First-principles data

Rb4Mg2IClBr6 (space group C2/m) by hybrid DFT (HSE06) -> mean bond length at the Cl site for 2-fold coordination 2.525 angstrom, mean bond length at the I site for 2-fold coordination 2.921 angstrom
CsAg2BrCl2 (space group Cmcm) by DFT (r2SCAN) -> mean bond length at the Cl site for 2-fold coordination 2.539 angstrom